With HSE06, we obtain for a Co atom occupying a Ga lattice site in Ga1 N1 (defect charge of +2) (remark: from a small supercell, whose images affect the defect strongly) an on-site force constant of Co (softest direction) of 25.4 eV/Å², an on-site force constant of Co (intermediate direction) of 26.0 eV/Å² and an on-site force constant of Co (stiffest direction) of 26.0 eV/Å².
With BEEF-vdW on rev-vdW-DF2 geometries, we obtain for an ordered monolayer of the phosphonic acid C2H7O3P (R-PO(OH)2 → RPO3H* + H*, R = ethyl, H* on a surface anion) on bare rutile TiO2(110) (2.61 molecules per nm², 1 per cell) (remark: not checked against measurements; sensitive to the slab's thickness) a reaction energy per molecule (from the uncoated surface and the gas, negative if favourable) of -1.99 eV.
Calculations on a N–vacancy defect pair (N_O–Vac_O) in beta-Ga2O3 [C2/m] (first O site 3-coordinate by Ga, mean 1.91 Å, second O site 4-coordinate by Ga, mean 2.01 Å, spin-only moments 1 μB (charge 0) and 0 μB (charge -1), charge -1 in a higher-lying local minimum) with HISS + one-dimensional multiphonon theory with HSE06 coupling (remark: one charge is never the lowest (negative U); near or past the s-wave limit, so it only shows fast capture; such values missed their lab check badly, and real capture can be far faster) yield a direct multiphonon capture cross-section at 300 K (electron capture at charge 0) of 3e-13 cm².
Calculations on the WOCl3F + HCl → WOCl4 + HF protolysis transition state in the gas phase (on the singlet potential energy surface) with ωB97X-D3(BJ) yield a H-F distance (forming bond) of 1.13 Å and a H-F Mayer bond order (forming bond) of 0.49.
With PBEsol on HSE06 geometries, we obtain for a C–N defect pair (C_B–N_B) in hexagonal BN (at the measured lattice, charge 0, spin 1/2, about C1 symmetry, nucleus: B with 3 N at 1.45 to 1.47 Å, 2.49 Å from the atom with the most spin) an isotropic ¹¹B hyperfine coupling a of 12.3 MHz, an axial ¹¹B hyperfine coupling b (A∥ = a + 2b) of 2.54 MHz, a quadrupole coupling eQVzz/h of ¹¹B of 3.13 MHz and a net spin on the atom (in its Voronoi cell) of 0.037 electrons.
With HSE06, we obtain for a Pt atom occupying a Zr lattice site in monoclinic ZrO2 (charge +2, spin 1, about C1 symmetry, nucleus: O with 1 Pt at 1.96 Å and 2 Zr at 2.36 to 2.42 Å, with the most spin) (remark: a lower, rearranged state exists) an isotropic ¹⁷O hyperfine coupling a of -28.0 MHz, an axial ¹⁷O hyperfine coupling b (A∥ = a + 2b) of -58.2 MHz, a quadrupole coupling eQVzz/h of ¹⁷O of 11.4 MHz, a field-gradient asymmetry η of 0.81, a net spin on the atom (in its Voronoi cell) of 0.772 electrons and a net s spin on the atom (in its PAW sphere) of 0.012 electrons.
With r²SCAN molecular dynamics, we obtain for the recoil ejection of Al from the surface of clean α-Al2O3(0001) surface (kick 50° from the outward normal at a random open azimuth to the outermost Al, which has 3 Al-O bonds to the surface, 1.37 nm² cell at 0 K, single trajectory after a 24.06 eV recoil) a rise of the Al (at 6.42 fs) of 0.54 Å, a rise of the Al (at 11.98 fs) of 1.01 Å, a rise of the Al (at 18.84 fs) of 1.54 Å, a rise of the Al (at 26.41 fs) of 2.03 Å, a rise of the Al (at 35.58 fs) of 2.55 Å and a rise of the Al (at 45.47 fs) of 3.03 Å.
Calculations on gaseous Ti(iPr-amd)Cl3 (iPr-amd: N,N'-diisopropylacetamidinate) with ωB97X-D3(BJ) yield a dipole moment of 7.13 D.
Calculations on 3C-SiC (F-43m) with Tl on 6.25% of the C sites (3.0×10²¹ cm⁻³) (periodic array of neutral dopants, at the undoped r2SCAN lattice, no spin-orbit coupling) with LAK on r²SCAN geometries (remark: not checked against measurements; its carriers are neither clearly free nor bound; the valence band edge is ill-defined) yield a theoretical mean energy of the second-lowest minority-spin impurity band in the gap (above the valence band edge) of 1.92 eV, a theoretical bottom of the second-lowest minority-spin impurity band in the gap (above the valence band edge) of 1.62 eV, a theoretical top of the second-lowest minority-spin impurity band in the gap (above the valence band edge) of 2.38 eV, a filling of the second-lowest minority-spin impurity band in the gap of 49 %, a share on Tl of the second-lowest minority-spin impurity band in the gap of 31 % and a share on Tl's neighbors of the second-lowest minority-spin impurity band in the gap of 26 %.
With PW6B95-D3(BJ)//ωB97X-D3(BJ), we obtain for an intermediate of the gas-phase silylation Rh(hfac)(CO)2 + SiH2Cl2 → Rh(SiHCl2)(CO)2 + Hhfac (singlet, whose only reacting bonds are the old Rh-O and the new Rh-Si; Hhfac: hexafluoroacetylacetone (enol), hfac: hexafluoroacetylacetonate) (remark: not checked against measurements) an enthalpy at 298 K relative to the separated reactants of 2.3 kJ/mol.
With rev-vdW-DF2, we obtain for the reaction AlH(CH3)2* → Al(CH3)2* + H* on Al-terminated RuAl(100) precovered with 14.9 Al per nm² (1.07 nm² cell) (remark: this method missed its lab check on clean surfaces' barriers; the barrier may be too high, as the path starts above the reactants' lowest state; the layer is metastable) an activation barrier from the adsorbed reactant of 0.34 eV, a reverse activation barrier from the separately adsorbed products of 0.21 eV, an energy of the transition state relative to the gas-phase reactant of -1.12 eV and an energy of the transition state less that on the clean surface, both relative to the gas of -0.21 eV.
With RPBE//r²SCAN+rVV10, we obtain for the removal of one surface atom as H2O(g) on (0001)-oriented α-quartz SiO2 taken from a bare surface of siloxane bridges to a loading of 2.8 adsorbed HCl per nm² (cell area 1.44 nm²) (remark: not checked against measurements; a rebuilt layer, which a real surface needn't reach; an upper bound) a removal energy (at the easiest site found, with any ligands taken from the surface) of 2.08 eV.